Computed values

OZn in P63/mmc
functional: PBE+D3(BJ)
energy relative to wurtzite: 269.7 meV per atom

rock-salt BeO
functional: LDA
remark: doubtful: it includes the strain energy of another functional's geometry
energy relative to wurtzite: 436.2 meV per atom

cadmoselite (CdSe), relaxed from Cmc2_1
functional: LDA
energy relative to wurtzite: 0.00 meV per atom

zinc-blende GaN
functional: LDA
remark: doubtful: it includes the strain energy of another functional's geometry
energy relative to wurtzite: 5.08 meV per atom

MgO in P63/mmc
functional: rSCAN
energy relative to wurtzite: 458.5 meV per atom

AuS in Fm-3m
functional: PBE
remark: doubtful: it includes the strain energy of another functional's geometry
energy relative to wurtzite: -9.99 meV per atom

SnGe in P63/mmc
functional: LDA
remark: doubtful: it includes the strain energy of another functional's geometry
energy relative to wurtzite: 110.5 meV per atom

6H-CSi, initial space group P63mc
functional: r²SCAN
remark: doubtful: it includes the strain energy of another functional's geometry
energy relative to wurtzite: -3.97 meV per atom

rock-salt AlP in Fm-3m
functional: LDA (VWN)
remark: doubtful: it includes the strain energy of another functional's geometry
energy relative to wurtzite: 214.2 meV per atom

B3 AlSb
functional: SevenNet-0 (machine-learned potential)
energy relative to wurtzite: -0.28 meV per atom

InN in P63/mmc
functional: AM05
energy relative to wurtzite: 349.8 meV per atom

CdS in P-6m2
functional: WC
remark: doubtful: it includes the strain energy of another functional's geometry
energy relative to wurtzite: 288.9 meV per atom